First-principles data

Calculations on LaTiO3 (Pnma, no. 62) (same cell size and shape as LaLuO3) with DFT-LDA yield a theoretical energy gap of 0.0 eV. Experimentally, unstrained LaTiO3 (orthorhombic perovskite, Pbnm, Pnma) has a band gap of 0.2 eV.
With WC, we obtain for MgAg2 (Cmcm) (at 12 GPa) (remark: doubtful: it relaxed to a cell whose proportions differ from the given one's by over 8%) a theoretical energy gap of 0.0 eV.
With HSE06@PBE, we obtain for antifluorite Rb2S a theoretical energy gap of 3.0 eV.
Calculations on SnSi9C2 (Cm) (-1% uniaxial strain along [010]) with GFN1-xTB (tight binding) yield a theoretical energy gap of 0.0 eV.